Computed values

Task: estimate the PW91 result for AlBN2 [Cm] (ε_biax = -1% in the (001) plane).
Answer: CBM effective mass 0.76 mₑ

Q: What does rev-vdW-DF2 give for SnCdO2 [Cm]?
A: The CBM effective mass is 1.19 mₑ.